ordered Zr0.5Ti0.5Te2 (space group P2/m, no. 10), (100) biaxial strain, ε = +1.2% by r2SCAN+D3(BJ) => longest center-to-vertex distance in the Te coordination polyhedron 2.890 Å, strain perpendicular to the (100) plane -0.650 %
Sn2Pb2Se2TeS (space group Cm, no. 8), uniaxially strained by -0.8% along [010] by HSE => longest center-to-vertex distance in the Te coordination polyhedron 3.325 Å, mean strain normal to the load axis 0.250 %
ordered BaSe0.25Te0.75 (space group Pmmm, no. 47), (001) biaxial strain, ε = -2.4% by r²SCAN => longest center-to-vertex distance in the Te coordination polyhedron 3.565 Å, strain perpendicular to the (001) plane 1.794 %
SnCu2Te3 (space group Imm2, no. 44), at a pressure of 6 GPa by r²SCAN => longest center-to-vertex distance in the Te coordination polyhedron 2.791 Å, relative volume variation -8.894 %